DFT results

crystal; space group; system; functional; index of refraction at λ = 193 nm (HSE06); birefringence at 193 nm from the HSE06 band structure
LiOsF6; R-3; wavelength: 193; HSE06; 2.48; 0.132